r2SCAN+D3(BJ) predicts that RbTaOI3Br (space group P1) has a mean shortest distance from I to any other atom of 2.774 Å.
r2SCAN+D3(BJ) predicts that RbTaOIBr3 (space group P1) has a mean shortest distance from I to any other atom of 2.751 Å.
r2SCAN meta-GGA gives monoclinic Ag2 Be1 Br3 I1 (space group Cm) a mean shortest distance from I to any other atom of 2.465 Å and a mean shortest distance from Br to any other atom of 2.186 Å.
GGA-PBEsol gives triclinic Ag1 Br3 I3 Sr1 (space group P1) a mean shortest distance from I to any other atom of 2.715 Å.
r2SCAN+D3(BJ) predicts that triclinic Au4 Br3 I1 S4 (space group P1) has a mean shortest distance from I to any other atom of 2.627 Å.
GGA-PBEsol gives triclinic Cl2 I4 Sn1 Zr1 (space group P-1) a mean shortest distance from I to any other atom of 2.843 Å.
r2SCAN meta-GGA gives monoclinic BaAgI3 (barium silver iodide) (space group C2/m) a mean shortest distance from I to any other atom of 2.851 Å.
r2SCAN meta-GGA gives monoclinic Br1 Cl4 I1 Tl2 Zr1 (space group Cm) a mean shortest distance from I to any other atom of 2.920 Å.
r2SCAN+rVV10 predicts that triclinic Br3 I5 O2 W2 (space group P1) has a mean shortest distance from I to any other atom of 2.689 Å.
HSE06 hybrid DFT predicts that monoclinic InSnI3 (indium tin iodide) (space group C2/m) has a mean shortest distance from I to any other atom of 3.129 Å.
r2SCAN+D3(BJ) predicts that triclinic Br3 Cu2 I3 Te1 (space group P1) has a mean shortest distance from I to any other atom of 2.493 Å.
r2SCAN+rVV10 gives NiSe6IBr (space group P1) a mean shortest distance from I to any other atom of 2.500 Å.
r2SCAN meta-GGA gives Tl2H2I3Br (space group Fmm2) a mean shortest distance from I to any other atom of 1.978 Å.